Computed values

When silver difluoride (I4/mcm, no. 140) is calculated with r2SCAN shifted to the HSE06 gap, the refractive index at 589 nm (E ⊥ c) is 2.35 and the refractive index along the c axis at 589 nm is 2.51. When yttrium metaphosphate (C2221, no. 20) is calculated with DFT-r2SCAN, the average Bader charge of Y is 2.42 e, the average Bader charge of P is 3.90 e and the average Bader charge of O is -1.57 e. We ran DFT-r2SCAN on the Hf-Pd-Pt compound Hf2PdPt (Pmn21, no. 31) and found that its theoretical band-gap energy is 0.0 eV. When Ta2Ni2Pt (P4/mbm) is calculated with DFT-r2SCAN, the bulk elastic modulus is 258 GPa. When the Ti-V-Ru compound Ti6VRu5 (Immm, no. 71) is calculated with DFT-r2SCAN, the formation enthalpy is -0.7 eV atom⁻¹. When Ba2OSe (Pnma, no. 62) is calculated with r2SCAN+rVV10, the VB1–VB2 splitting is 0.00 eV. When KLi2AcSb2 (potassium lithium actinium antimonide) (P-3m1, no. 164) is calculated with r2SCAN+rVV10, the closest Li–Sb contact distance is 2.80 angstrom, the closest Ac–Sb contact distance is 3.43 angstrom and the closest K–Li contact distance is 3.49 angstrom. We ran DFT-r2SCAN on the Mg-Zn-Ga compound Mg2ZnGa (Amm2, no. 38) and found that its G is 32.1 GPa, its modulus of elasticity in tension is 80.7 GPa, its Poisson's ratio (μ) is 0.26, its ρ is 4.14 g/cc, its bulk modulus under hydrostatic loading is 52.0 GPa and its AU is 1.4. When the La-Ni-Cu compound La4NiCu3 (Pmm2, no. 25) is calculated with DFT-r2SCAN, the bulk modulus under hydrostatic loading is 48.2 GPa. We ran r2SCAN+rVV10 on the Ba-Ir-Au-Bi compound BaIrAuBi2 (P21/m, no. 11) and found that its reflectance at 450 nm is 45 %, its reflectance at 550 nm is 47 %, its reflectance at 633 nm is 50 % and its reflectance at 650 nm is 51 %. When the Y-Cu-Zn compound Y5Cu4Zn (P4/mmm, no. 123) is calculated with DFT-r2SCAN, the spectral width of the hyperbolic regime is 0.00 eV and the average imaginary part of the interband relative permittivity (800–2500 nm) is 32. When HfTiAs2 (hafnium titanium arsenide) (P-3m1, no. 164) is calculated with DFT-r2SCAN, the average imaginary part of the interband relative permittivity (800–2500 nm) is 25. We ran DFT-r2SCAN on the Pd-Pt-Ga compound Pd7Pt2Ga2 (Imm2, no. 44) and found that its palladium 4d density of states at the Fermi energy per eV per palladium atom is 0.52, its platinum 5d density of states at the Fermi energy per eV per platinum atom is 1.00, its gallium 4s density of states at the Fermi energy per eV per gallium atom is 0.069 and its gallium 4p density of states at the Fermi energy per eV per gallium atom is 0.17. Measurements on Sb2O5 (phase not stated) find a band gap of 3.0 eV (anodic passive film on the metal). We ran GW (G0W0 from r2SCAN) on diantimony pentoxide (C2/c, no. 15) and found that its theoretical smallest direct gap is 2.76 eV, its QP weight at the VBM is 0.75, its quasiparticle weight at the conduction band minimum is 0.81, its theoretical band gap including spin-orbit coupling is 2.73 eV and its theoretical direct gap Eg,dir with spin-orbit coupling included is 2.77 eV. When Ag6SbF12 (R-3, no. 148) is calculated with DFT-r2SCAN, the ρλ product along the least favorable axis is 297 ×10⁻¹⁶ Ω m² and the transport spin polarization is -99 %. We ran DFT-r2SCAN on the Ca-Nb-Pd compound CaNbPd6 (P4/mmm, no. 123) and found that its spectral width of the hyperbolic regime is 0.00 eV and its average imaginary part of the interband relative permittivity (800–2500 nm) is 22. When Rb3TaPo2S2 (Fmm2) is calculated with r2SCAN+SOC, the valence-band spin splitting is 27 meV, the valence-band spin-splitting strength αv is 0.12 eV Å, the SOC-induced conduction-band spin splitting is 21 meV and the spin-splitting coefficient α for conduction electrons is 0.40 eV Å. When the Sr-Mg-Pd-Zn compound Sr2MgPd4Zn3 (P-4m2, no. 115) is calculated with DFT-r2SCAN, the strontium 4d density of states at the Fermi energy per eV per strontium atom is 0.44, the palladium 4d density of states at the Fermi energy per eV per palladium atom is 0.11 and the zinc 3d density of states at the Fermi energy per eV per zinc atom is 0.007. When Cu3TiCl2F6 (P-1) is calculated with r2SCAN+U, the energy above hull (E_hull) is 60 meV atom⁻¹ and the ρ is 3.35 g/cc. When Y3RhIn3Ge2 (P-62m) is calculated with DFT-r2SCAN (remark: metallic, and in good metals electrons carry most of the heat), the bulk-to-shear modulus ratio is 1.53, the longitudinal sound velocity is 4.83 km/s, the transverse acoustic velocity is 2.85 km/s, the vm is 3.16 km/s, the θD is 336 K and the amorphous limit of the lattice thermal conductivity is 0.75 W/m-K. We ran r2SCAN+rVV10 on Na3Y2TiTe6 (sodium yttrium titanium telluride) (C2/m, no. 12) and found that its EFG tensor eigenvalue Vzz for Y is -0.33 ×10²¹ V/m², its asymmetry parameter η of the Y EFG tensor is 0.19, its EFG tensor eigenvalue Vzz for Ti is 6.64 ×10²¹ V/m², its asymmetry parameter η of the Ti EFG tensor is 0.30, its absolute value of the nuclear quadrupole coupling constant of titanium is 39.7 MHz and its highest nuclear quadrupole resonance frequency of titanium is 8.42 MHz. We ran r2SCAN shifted to the HSE06 gap on tantalum oxyphosphate (P4/n, no. 85) and found that its refractive index at 589 nm (E ⊥ c) is 1.87 and its refractive index along the c axis at 589 nm is 1.99. When lanthanum (P6/mmm, no. 191) is calculated with DFT-r2SCAN, the interband part of Im ε(ω) at a photon energy of 0.5 eV is 84, the interband part of Im ε(ω) at a photon energy of 0.75 eV is 69, the interband part of Im ε(ω) at a photon energy of 1 eV is 55, the interband part of Im ε(ω) at a photon energy of 1.25 eV is 42, the interband part of Im ε(ω) at a photon energy of 1.5 eV is 29 and the interband part of Im ε(ω) at a photon energy of 2 eV is 24. When C17H16ClN3O2 (P-1, no. 2) is calculated with DFT-HSE06, the theoretical band-gap energy is 2.8 eV.